Computed values

crystal; symmetry; theory; εs
Li2Al2SeS3; C2; GGA-PBEsol; 7
NaPbIrH6; P3m1; LDA; 26